Calculations on the recoil ejection of Cl from the surface of rearranged form of bare monoclinic HfO2(001), then modified (O replaced by 2 Cl: 0.9 per nm²) (kick along the outward normal to the Cl atom, which has 1 Cl-Hf bond to the surface and is outermost, 1.06 nm² cell at 0 K, one trajectory after a recoil of 6.837 eV) with r2SCAN molecular dynamics (remark: the fragment may still share charge with the slab where its flight was stopped) yield a restoring force on Cl at 8.82 fs of 2.23 eV/Å, a restoring force on Cl at 18.62 fs of 2.30 eV/Å, a restoring force on Cl at 27.73 fs of 1.93 eV/Å, a restoring force on Cl at 39.95 fs of 1.47 eV/Å, a restoring force on Cl at 53.72 fs of 1.07 eV/Å and a restoring force on Cl at 69.08 fs of 0.74 eV/Å.
Calculations on the recoil ejection of Cl from the surface of Si0.5Ge0.5 (100) (2×1) dimer-reconstructed surface, one H per dimer atom, partly Cl-substituted (3.3 Cl/nm² in place of H) (kick along the outward normal to the Cl atom, which has 1 Cl-Si bond to the surface and is outermost, 1.22 nm² cell at 0 K, one trajectory after a recoil of 5.075 eV) with r2SCAN molecular dynamics yield a restoring force on Cl at 10.13 fs of 2.56 eV/Å, a restoring force on Cl at 22.36 fs of 2.30 eV/Å, a restoring force on Cl at 35.56 fs of 1.87 eV/Å, a restoring force on Cl at 53.16 fs of 1.36 eV/Å and a restoring force on Cl at 77.36 fs of 0.45 eV/Å.